At the r²SCAN+U level, NiV2Te2O10 (space group P-1) shows a ρ_calc of 5.35 g/cm³ and an energy relative to competing phases of -9 meV/atom.
According to r²SCAN, CeFeCo intermetallic (space group Imma, no. 74) has a ρ_calc of 8.85 g/cm³, an energy relative to competing phases of 127 meV/atom, a cohesion energy of 4.48 eV atom⁻¹ and a D(EF) of 1.03 per eV per atom.
According to r²SCAN, titanium nitride (Ti8N5) (space group R-3m, no. 166) has a ρ_calc of 5.04 g/cm³, an energy relative to competing phases of 25 meV/atom, a cohesion energy of 6.32 eV atom⁻¹ and a D(EF) of 0.61 per eV per atom.
According to r²SCAN+U, bonaccordite (Ni2FeO2(BO3)) has a ρ_calc of 5.16 g/cm³ and an energy relative to competing phases of -20 meV/atom. In experiments on it, the density is 5.19 g/cm³ (bonaccordite).
According to r²SCAN, aluminum tin oxide (Al4SnO8) (space group C2/m, no. 12) has a ρ_calc of 4.29 g/cm³, an energy relative to competing phases of 37 meV/atom and a cohesion energy of 6.04 eV atom⁻¹.
According to r²SCAN, LiAlSi (space group F-43m) has a ρ_calc of 1.99 g/cm³, an energy relative to competing phases of -102 meV/atom and a cohesion energy of 3.53 eV atom⁻¹.
At the r²SCAN level, Sr6YAl(BO3)6 (space group R-3, no. 148) shows a ρ_calc of 4.25 g/cm³, an energy relative to competing phases of -20 meV/atom and a cohesion energy of 6.49 eV atom⁻¹.
At the r²SCAN level, strontium tungsten oxide (SrW2O6) (space group C2/m, no. 12) shows a ρ_calc of 7.26 g/cm³, an energy relative to competing phases of 67 meV/atom and a cohesion energy of 6.42 eV atom⁻¹.